Task: estimate the r2SCAN meta-GGA result for Ni at the [1-10]-tilt Σ11 (113) symmetric grain boundary in fcc Cu (occupying Cu lattice sites, 3.14 solutes per nm²) (remark: the solute's site lies off the boundary plane).
Answer: nearest-neighbor Ni-Cu distance (shortest) 2.49 angstrom, net atomic charge of the Ni solute from Bader analysis -0.09 e and grain boundary expansion relative to the clean boundary, measured along the boundary normal -0.04 angstrom